We ran r2SCAN+rVV10 on IrSBr (space group Pmmn) and found that its ρ is 7.67 g/cm3, its E_hull (compound itself excluded from the hull) is 25 meV per atom and its energy of cohesion is 4.49 eV per atom.
We ran r2SCAN on MgBeF4 (space group C2/m) and found that its ΔE_f is -3.6 eV per atom.